DFT results

Q: What does r2SCAN give for the (110) face of tetragonal InRu₄Sc₅ [P4/mmm] (film 6.8 angstroms in thickness)?
A: The work function is 4.2 eV.

Task: estimate the HSE06 result for a (112̄0)-oriented film of BaCuSr₂ (~9 Å thick, indexed on the ordered crystal's axes) (remark: doubtful: this k-mesh is coarse for a metal).
Answer: work function 2.4 eV

Task: estimate the HSE06 result for the (110) face of tetragonal Al₅Ni₂RuTi₂ [P4/mmm] (film 4.1 angstroms in thickness).
Answer: work function 4.3 eV

Q: What does r2SCAN give for the (0001) surface of Mg2PdAl [P63/mmc] (8.6 Å film)?
A: The work function is 3.0 eV.

Q: What does r2SCAN give for the (112̄0) face of hexagonal AuCoS₂ [P6₃/mmc] (film 5.0 angstroms in thickness)?
A: The work function is 5.5 eV.

Q: What does optB88-vdW give for the (100) face of tetragonal OSc₃Sn [P4/mbm] (film 12.3 angstroms in thickness)?
A: The work function is 2.0 eV.

Task: estimate the PBEsol result for a (11-20) film of Au2InSn (about 8 Å thick (on the ordered crystal's own axes)).
Answer: work function 4.3 eV

Q: What does HSEsol give for the (112̄0) face of trigonal ordered Sr₀.₅Ca₀.₅Si₂ [P3̄m1] (film 5.9 angstroms in thickness) (remark: doubtful: this k-mesh is coarse for a metal)?
A: The work function is 3.9 eV.

Q: What does r2SCAN+rVV10 give for the (001) face of α-C₂Y (film 15.4 angstroms in thickness)?
A: The work function is 4.3 eV.

Q: What does HSE06 give for a (110) film of Ca3Pd2Au (about 7 Å thick)?
A: The work function is 3.1 eV.

Task: estimate the r2SCAN+rVV10 result for the (010) surface of Zr2NiGe2 [C2/m] (7.9 Å film).
Answer: work function 4.2 eV

Q: What does LDA give for a (100)-oriented film of Ni₃Ru₄ (film thickness ~8 Å, {221}-oriented with respect to the parent cubic axes, Fe in place of the outermost Ru)?
A: The work function is 4.4 eV.

Task: estimate the r2SCAN result for the (112̄0) face of rhombohedral ordered Sr₀.₃₇₅Ca₀.₆₂₅ [R3̄m] (film 8.0 angstroms in thickness).
Answer: work function 2.7 eV

Task: estimate the PBEsol result for the (0001) face of rhombohedral Ag₈Cu [R3̄] (film 6.9 angstroms in thickness) (remark: doubtful).
Answer: work function 4.6 eV

Task: estimate the r2SCAN result for a (112̄0)-oriented film of LaSr₂Te₃ (t_film ≈ 9 Å, surface ∥ parent {110}_cubic).
Answer: work function 2.7 eV

Task: estimate the HSE06 result for the (112̄0) face of hexagonal ordered Zr₀.₅Ti₀.₅As [P6₃mc] (film 9.2 angstroms in thickness).
Answer: work function 4.1 eV

Q: What does PBEsol give for the (110) face of tetragonal In₂SeSn [I4̄2d] (film 6.7 angstroms in thickness)?
A: The work function is 4.4 eV.

Q: What does PBEsol give for the (100) surface of Ti2TaRu3 [Cmmm] (8.7 Å film)?
A: The work function is 4.7 eV.

Task: estimate the HSE06 result for the (100) face of tetragonal AuGaMg₆ [I4/mmm] (film 12.3 angstroms in thickness).
Answer: work function 3.8 eV

Task: estimate the r2SCAN result for the (110) face of tetragonal AgCuIn₈Ni₂ [P422] (film 13.9 angstroms in thickness).
Answer: work function 4.5 eV

Task: estimate the r2SCAN result for the (112̄0) face of hexagonal AuMn₄N₂Ni [P6̄m2] (film 7.0 angstroms in thickness) (remark: doubtful).
Answer: work function 4.0 eV

Task: estimate the r2SCAN result for a (100)-oriented film of CoScZr₂ (~9 Å thick, indexed on the ordered crystal's axes, outermost Co replaced by Ni).
Answer: work function 3.5 eV

Task: estimate the HISS+SOC result for a (010)-oriented film of InPd₄Sb₃ (~11 Å thick, indexed on the ordered crystal's axes, outermost Sb replaced by P).
Answer: work function 5.1 eV

Task: estimate the HSEsol result for the (11-20) surface of LaNiSb [P63/mmc] (10.9 Å film) (remark: doubtful: this k-mesh is coarse for a metal).
Answer: work function 3.6 eV